{"formula": "monoclinic HfO2", "sg": "P21/c", "case": "Pd on Hf's site, charge -3, spin 1/2, about C1 symmetry, nucleus: O with 2 Hf at 1.94 to 2.05 Å and 1 Pd at 2.09 Å, 2.09 Å from the atom with the most spin", "xc": "DD-PBE0 on HSE06 geometries", "a_iso(¹⁷O) [MHz]": -45.8, "anisotropic ¹⁷O hyperfine coupling constant b (A∥ = a + 2b) [MHz]": -6.78, "¹⁷O quadrupole coupling constant [MHz]": -1.52, "∫(ρ↑ − ρ↓) dV over the atom's Voronoi cell [electrons]": 0.042}
{"formula": "Mo growth on Mo(111) by thermal ALD with sequential exposures to MoO2(acetylacetonate)2 and CH3OH", "case": "doses: 10 Pa for 2 s then 100 Pa for 10 s, with 5 s purges, acac: acetylacetonate", "xc": "a mean-field microkinetic model on optB88-vdW//rev-vdW-DF2 (worse than guessing on published processes)", "remark": "this model missed its lab check; the precursor already loosens a ligand as it lands; the model has no sink for the precursor's carbon, so any that stays limits growth; no growth of Mo, with solid MoC favoured; that may be false, as this functional puts deposition too far uphill", "net growth per cycle (GPC) of Mo at 100 °C [atoms/nm²]": 0.00}